Simulation summary

Calculations on Mn2 O5 Y2 [Pnma] with hybrid DFT (HSE06) yield a theoretical band gap of 2.99 eV.
Calculations on Mn3PdP4 [P21/m] with a learned potential, on a structure that the potential relaxed and DFT didn't yield a volume by a learned potential, on a structure that it relaxed and DFT didn't of 12.63 Å³ per atom, a formation energy by a learned potential, on a structure that it relaxed and DFT didn't of -0.510 eV per atom and an energy above rivals by a learned potential, on a structure that it relaxed and DFT didn't of 47 meV per atom.
With DFT (r2SCAN), we obtain for Mg3 O5 Zn2 [Cmcm] a magnetic moment of 0.00 μB/atom.
Calculations on nickel polonide [P4/nmm] with r2SCAN+rVV10 (remark: with spin-orbit coupling) yield an energy above competing phases of 136 meV/atom.